1. Pd2CrTe4 (C2/m), spins up-down-up-down: DFT (r2SCAN) magnetic moment per atom 0.00 μB/atom
2. Li-La-Au-Zn compound LiLaAu2Zn2 (C2/m, monoclinic): SevenNet-l3i5 (machine-learned potential) cell volume per atom 20.4 Å3/atom
3. Rh-In compound RhIn3 (Cmcm, orthorhombic): optB88-vdW (remark: doubtful: it includes the strain energy of another functional's geometry) formation energy from the elements -0.21 eV/atom
4. PdTeO3 (P21/m): r2SCAN+rVV10 cell volume per atom 15.1 Å3/atom
5. lanthanum tin nitride (La3SnN2) (I4/mmm, tetragonal), at 3 GPa: MS2 calculated bandgap 0.00 eV
6. magnesium cobalt nickel oxide (MgCoNi3O8) (R-3m, rhombohedral), (11-20) in-plane biaxial strain of +3%: vdW-DF-cx near-Fermi-level density of states (DOS, window half-width ≈ 0.4 eV) 0.697 states/eV per atom
7. C12H4I4Te2S4 (P-1, triclinic): rVV10 (remark: doubtful) effective mass of electrons 0.87 m0
8. C5H9Br4Hg2NO2 (P1, triclinic), at the lattice parameters of C5H9Cl4Hg2NO2: GAM hole effective mass (harmonic mean over directions) 1.418 m0
9. Zr2WTi2C5 (R-3m), at 16 GPa: hybrid DFT (HSE06) cell volume per atom 10.6 Å3/atom
10. C8H2Cl4O4 (C2/m, monoclinic), at 1.5 GPa: evGW0@r2SCAN calculated bandgap 6.03 eV
11. ordered Hf0.5Ti0.5GeO4 (Imm2, orthorhombic), (001) in-plane biaxial strain of -0.75%: BEEF-vdW E_strained − E_unstrained 1.431 meV per atom, mean in-plane stress (negative in compression) -2.472 GPa
12. vanadium germanide (V5Ge) (Cmmm, orthorhombic): BEEF-vdW (remark: doubtful: the average over energy may be far from the value at the Fermi level itself, and can even change the other way) near-Fermi-level density of states (DOS, window half-width ≈ 0.2 eV) 0.963 states/eV per atom